First-principles data

Compound, Space group, Case, Method, Remark, Result
In2Ga4As5P, Cm, -, DFT-r2SCAN, -, me* 0.04 m0
Na3SbO3, I-43m, "neutral Na vacancy, 28-atom cell, from the pure elements", DFT-PBEsol, -, defect formation enthalpy ΔHf 3.23 eV
Al₃Nb₂Hf₃, "P6₃/mcm, hexagonal", -, DFT-PBEsol, -, unit cell dimension a 8.020 angstrom; cell length c 5.278 angstrom
ordered Mg₀.₅Zn₀.₅Se, "R3m, rhombohedral", "(112̄0)-oriented surface, 6.2 Å film", PBE+D3, -, E_vac − E_VBM 5.69 eV
SnZrBa₂O₆, "Fm3̄m, cubic", -, DFT (LDA), -, G_VRH 101.5 GPa; VRH-averaged elastic modulus E 254.4 GPa; elastic stiffness coefficient c11 323.4 GPa; elastic stiffness coefficient c12 96.48 GPa; elastic stiffness coefficient c44 94.17 GPa; νH 0.254
ordered Al₀.₂₅In₀.₅Ga₀.₂₅As, "P4̄2m, tetragonal", -, DFT (LDA), -, ω_max(Γ) of the simulation cell 343.7 cm⁻¹; mixing enthalpy with respect to P4̄3m In₃GaAs₄ and P4̄3m Al₃GaAs₄ 6.108 meV per atom
ordered Sn₀.₃₇₅Si₀.₁₂₅Ge₀.₅, "P3m1, trigonal", "Sb on the Ge site (SbGe) (next to 1 Ge and 3 Si), 6.25% Sb", DFT-PBEsol, -, calculated HOMO-LUMO energy gap ΔEHL 0.000 eV
PbMgLi₂, "Fm3̄m, cubic", "neutral missing Li atom (VLi), 32-atom cell, from the pure elements", PBEsol+D3(BJ), doubtful: it includes the strain energy of another functional's geometry, defect formation enthalpy ΔHf 0.98 eV
MgNa₂Se₂, "Ibam, orthorhombic", "As on the Se site (AsSe), 1 in 12", DFT (LDA), -, calculated largest spacing between adjacent energy levels near the Fermi level 1.391 eV; calculated HOMO-LUMO energy gap ΔEHL 0.026 eV
CaI₂, "Pnnm, orthorhombic", "(001)-oriented surface, 6.8 Å film", HSE06@PBE, -, electron affinity 2.01 eV
Ta2NbC3, C2/m, -, DFT-PBEsol, -, unit cell dimension a 5.439 angstrom; b 9.433 angstrom; cell length c 3.141 angstrom
ordered Al₀.₅Ga₀.₅Te₀.₅Se₀.₅, -, nanosheet, HSEsol, -, calculated E_gap 2.41 eV
MgHg3ZnTe5, Imm2, -, optB88-vdW, doubtful: the gap is so narrow that the bands may be inverted, hole effective mass (harmonic mean over directions) 0.075 m0
Ga₂NP, "P3m1, trigonal", "(112̄0)-oriented surface, 7.1 Å film", DFT (LDA), -, electron affinity 4.55 eV
Ni₂CeGe₂, "I4/mmm, tetragonal", "(100)-oriented surface, 4.1 Å film", DFT-PBEsol, -, magnetic moment per atom 0.14 Bohr magnetons per atom
Ti₂N₂O, "Cmc2₁, orthorhombic", "(010)-oriented surface, 12.0 Å film", DFT (LDA), -, "calculated direct gap Eg,dir 1.981 eV"
Ti5Si3, P63/mcm, "neutral Si-on-Ti antisite (8-fold site), 32-atom cell", DFT-r2SCAN, -, N(E) within ~0.4 eV of EF 0.641 states/eV per atom
L12 TaCo3, Pm-3m, "(111) surface, 10.4 Å film", DFT-PBE, -, work function 4.90 eV
Ba2F2BrI, P4mm, -, DFT-PBEsol, -, unit cell dimension a 4.500 angstrom; cell length c 7.844 angstrom; ρ 5.430 g/cm³; nearest-neighbor distance averaged over all atoms 2.908 angstrom; average bond length from Br to its 8 closest atoms 3.405 angstrom
ordered Ba₀.₅Sr₀.₅Cu₂O₂, "I4̄m2, tetragonal", -, SevenNet-l3i5 (machine-learned potential), -, K0 70 GPa
ordered Zr₀.₅Ti₀.₅Si, "Pmn2₁, orthorhombic", "Hf on the Ti site (HfTi), 1 in 8", DFT-r2SCAN, doubtful: it includes the strain energy of another functional's geometry, energy of substitution -0.06 eV
ordered BiSbS₀.₅Te₂.₅, "Pm, monoclinic", "nanosheet, 3 layers", PBE+D3, doubtful, electron affinity 4.95 eV
MgCd2Te3, P3m1, -, HSE06@PBE, -, "calculated direct gap Eg,dir 1.682 eV"
ordered Sn₀.₂₅Si₀.₇₅, "P3m1, trigonal", -, GFN1-xTB (tight binding), -, mean atomic volume 24.1 A^3/atom
Cu₂Ni, "Immm, orthorhombic", "(100)-oriented surface, 6.2 Å film", DFT-PBEsol, doubtful, N(E) within ~0.2 eV of EF 0.692 states/eV per atom
FeSeS, "Pmn2₁, orthorhombic", "(100)-oriented surface, 6.9 Å film", DFT-PBEsol, doubtful, nearest-neighbor distance averaged over all atoms 2.154 angstrom; extent of the slab's atomic coordinates along the surface normal 5.406 angstrom; shortest interatomic distance d_min 2.073 angstrom
Ga₅Mo₂, "P4/mbm, tetragonal", -, DFT-PBE, -, mean atomic volume 16.3 A^3/atom
Al₁₁Mn₄, "P1̄, triclinic", "Co on the Mn site (CoMn) (site 1 of 2), 1 in 8", PET-OMat-S+D3(BJ) (machine-learned potential), -, energy of substitution -0.33 eV
TaNb3N4, Imm2, "(100) surface, 5.9 Å film", DFT-PBE, doubtful: it includes the strain energy of another functional's geometry, surface energy 2.67 J/m^2
ordered Hf₀.₅Ti₀.₅Si₂, "Amm2, orthorhombic", "(010)-oriented surface, 3.6 Å film", PET-OMAD-S (machine-learned potential), -, surface energy 2.10 J/m^2
ordered Sn₀.₅Si₀.₅C, "P3m1, trigonal", "(112̄0)-oriented surface, 5.0 Å film", DFT-PBE, -, E_vac − E_VBM 4.80 eV
InAlPAs, Cc, -, DFT-PBEsol, -, unit cell dimension a 8.167 angstrom; b 8.166 angstrom; cell length c 7.037 angstrom; ρ 4.288 g/cm³; nearest-neighbor distance averaged over all atoms 2.438 angstrom; lattice angle β of the conventional cell 125.2 °